Calculations on the reaction N2O* → NO* + N* on Mo(110) precovered with 1.1 PhMe per nm² (1.75 nm² cell) with rev-vdW-DF2 (remark: this method missed its lab check on clean surfaces' barriers; the top lies below the separated reactants or products) yield a reverse activation barrier from the separately adsorbed products of 2.58 eV and an energy of the transition state relative to the gas-phase reactant of -2.45 eV.
Calculations on the surface reaction SiH$_2$I$_2$* → SiH$_2$I* + I* on silicon-terminated NbSi$_2$(10$\bar{1}$2) precovered with 7.8 CH$_3$/nm² (1.53 nm² cell) with optB88-vdW//rev-vdW-DF2 (remark: the same calculation in rev-vdW-DF2 missed its lab check on clean surfaces' barriers; the surface itself rearranges; an adsorbed state may be short-lived; the saddle has no imaginary mode on a rigid slab; the layer rearranges into a higher form than its reference, and a lower one may exist; may include a further rebuilding of the surface; an earlier saddle may be higher) yield a reverse activation barrier from the separately adsorbed products of 1.53 eV.
With optB88-vdW//rev-vdW-DF2, we obtain for SiH$_3$CH$_3$* → CH$_3$* + SiH$_3$* on tetragonal WSi$_2$(112) (Si-terminated) with 14.5 Si/nm² preadsorbed (1.24 nm² cell) (remark: the same calculation in rev-vdW-DF2 missed its lab check on clean surfaces' barriers; the surface itself rearranges; an adsorbed state may be short-lived; the layer rearranges into a lower form than its reference; the search may have missed a lower arrangement of the layer) a reverse activation barrier from the separately adsorbed products of 3.87 eV.
With optB88-vdW//rev-vdW-DF2, we obtain for *HCHO → *HCO + *H on CH$_2$CHCH$_2$*-precovered Ru(0001), 2.9 CH$_2$CHCH$_2$* nm⁻² (1.02 nm² cell) (remark: the same calculation in rev-vdW-DF2 missed its lab check on clean surfaces' barriers; an adsorbed state may be short-lived) a reverse activation barrier from the separately adsorbed products of 0.51 eV.
With rev-vdW-DF2, we obtain for the elementary step SiH$_2$I$_2$* → SiHI$_2$* + H* on the Ir-precovered (19.1 per nm²) Si-terminated IrSi(011) surface, axes b < a < c (1.57 nm² cell) (remark: this method missed its lab check on clean surfaces' barriers; the surface itself rearranges; an adsorbed state may be short-lived; the saddle has no imaginary mode on a rigid slab) a reverse activation barrier from the separately adsorbed products of 2.14 eV.
Calculations on OH* → H* + O* on O-precovered Ir(211) (9.1 O atoms/nm²) (1.09 nm² cell) with r2SCAN+rVV10//rev-vdW-DF2 (remark: the same calculation in rev-vdW-DF2 missed its lab check on clean surfaces' barriers; the layer rearranges into a lower form than its reference; the layer rearranges into a higher form than its reference, and a lower one may exist; the layer has a lower arrangement that the search missed; the search may have missed a lower arrangement of the layer) yield a reverse activation barrier from the separately adsorbed products of 0.75 eV.
With r2SCAN+rVV10//rev-vdW-DF2, we obtain for H$_2$* dissociation to 2 H* on IrAl(110) (Al/Ir termination, 4.9 I/nm² precoverage) (1.02 nm² cell) (remark: the same calculation in rev-vdW-DF2 missed its lab check on clean surfaces' barriers) a reverse activation barrier from the separately adsorbed products of 1.66 eV and an energy of the transition state relative to the gas-phase reactant of 0.96 eV.
With RPBE//rev-vdW-DF2, we obtain for the elementary step Si$_3$H$_8$(ads) → SiH$_3$SiHSiH$_3$(ads) + H(ads) on CsCl-structured RuSi(110) terminated by both Ru and Si, at PF$_3$ precoverage of 3.1 nm⁻² (0.97 nm² cell) (remark: an adsorbate has partly split; an adsorbed state may be short-lived) a reverse activation barrier from the separately adsorbed products of 0.52 eV.
With r2SCAN+rVV10//rev-vdW-DF2, we obtain for SiHCl$_3$* → SiHCl$_2$* + Cl* on I-precovered, Si-terminated TaSi$_2$(10$\bar{1}$2) (6.5 I/nm²) (1.53 nm² cell) (remark: the same calculation in rev-vdW-DF2 missed its lab check on clean surfaces' barriers; the surface itself rearranges; the layer rearranges into a higher form than its reference, and a lower one may exist; an adsorbed state may be short-lived; the search may have missed a lower arrangement of the layer) a reverse activation barrier from the separately adsorbed products of 2.19 eV.
Calculations on the reaction Si2H6* → 2 SiH3* on Si-terminated C54-TiSi2(111) precovered with 5.9 I per nm² (1.36 nm² cell) with RPBE//rev-vdW-DF2 (remark: the surface itself rearranges; the layer has a lower arrangement that the search missed; the saddle has no imaginary mode on a rigid slab; the layer rearranges into a higher form than its reference, and a lower one may exist) yield a reverse activation barrier from the separately adsorbed products of 1.68 eV.
Calculations on the dissociation of adsorbed CCHC to adsorbed CHC and C on the Rh(211) surface with atomic oxygen preadsorbed at a coverage of 19.7 nm⁻² (1.07 nm² cell) with r2SCAN+rVV10//rev-vdW-DF2 (remark: the same calculation in rev-vdW-DF2 missed its lab check on clean surfaces' barriers; the surface itself rearranges; the layer rearranges into a higher form than its reference, and a lower one may exist; an adsorbed state may be short-lived; the energy of spin polarization is rev-vdW-DF2's; may include a further rebuilding of the surface; the slab's lower magnetic state isn't used) yield a reverse activation barrier from the separately adsorbed products of 1.81 eV.
Calculations on the reaction CH2C(C)CH2* → CH2C(C)CH* + H* on Al-terminated RuAl(100) precovered with 1.9 tmm per nm² (1.07 nm² cell, tmm: trimethylenemethane) with optB88-vdW//rev-vdW-DF2 (remark: the same calculation in rev-vdW-DF2 missed its lab check on clean surfaces' barriers) yield a reverse activation barrier from the separately adsorbed products of 0.59 eV.
With optB88-vdW//rev-vdW-DF2, we obtain for SiH$_2$Cl$_2$* → SiHCl$_2$* + H* on Si-terminated RhSi(011) (MnP type, b < a < c) with 8.8 Cl nm⁻² preadsorbed (1.58 nm² cell) (remark: the same calculation in rev-vdW-DF2 missed its lab check on clean surfaces' barriers; the layer rearranges into a higher form than its reference, and a lower one may exist; an adsorbed state may be short-lived) a reverse activation barrier from the separately adsorbed products of 1.02 eV.
Calculations on O loss from HCO* to give CH* and O* on the Si-terminated (110) facet of Mo$_3$Si already carrying 17.7 Si adatoms per nm² (1.35 nm² cell) with optB88-vdW//rev-vdW-DF2 (remark: the same calculation in rev-vdW-DF2 missed its lab check on clean surfaces' barriers; the surface itself rearranges; an adsorbed state may be short-lived; the search may have missed a lower arrangement of the layer) yield a reverse activation barrier from the separately adsorbed products of 2.24 eV.
With optB88-vdW//rev-vdW-DF2, we obtain for the CO* → C* + O* step on the Si-terminated NiSi$_2$(111) surface at an Si precoverage of 15.6 atoms per nm² (1.15 nm² cell) (remark: the same calculation in rev-vdW-DF2 missed its lab check on clean surfaces' barriers; the surface itself rearranges; an adsorbed state may be short-lived; the barrier may be too high, as the path starts above the reactants' lowest state) a reverse activation barrier from the separately adsorbed products of 1.27 eV.
With RPBE//rev-vdW-DF2, we obtain for SiH$_3$CH$_3$* ⟶ CH$_3$* + SiH$_3$* on Co/Si-terminated CoSi(100) with an Cl areal density of 8.5 atoms per nm² (1.17 nm² cell) (remark: the surface itself rearranges; the saddle has no imaginary mode on a rigid slab; the layer rearranges into a higher form than its reference, and a lower one may exist) a reverse activation barrier from the separately adsorbed products of 1.39 eV.
Calculations on the reaction AlH(CH3)2* → Al(CH3)2* + H* on Al-terminated γ-TiAl(110) precovered with 17.5 F per nm² (1.37 nm² cell) with r2SCAN+rVV10//rev-vdW-DF2 (remark: the same calculation in rev-vdW-DF2 missed its lab check on clean surfaces' barriers; the surface itself rearranges; the layer has a lower arrangement that the search missed; the barrier may be too high, as the path starts above the reactants' lowest state; the layer rearranges into a higher form than its reference, and a lower one may exist; the search may have missed a lower arrangement of the layer; may include a further rebuilding of the surface; the slab's lower magnetic state isn't used) yield a reverse activation barrier from the separately adsorbed products of 2.05 eV.
With optB88-vdW//rev-vdW-DF2, we obtain for the surface step SiH$_3$CH$_3$* → SiH$_2$CH$_3$* + H* on the Ni termination of δ-Ni$_2$Si(100) (cell axes b < a < c) covered beforehand with 2.9 PF$_3$ per nm² (1.05 nm² cell) (remark: the same calculation in rev-vdW-DF2 missed its lab check on clean surfaces' barriers; the layer rearranges into a higher form than its reference, and a lower one may exist) a reverse activation barrier from the separately adsorbed products of 0.60 eV, an energy of the transition state relative to the gas-phase reactant of -1.32 eV and an energy of the transition state less that on the clean surface, both relative to the gas of 0.14 eV.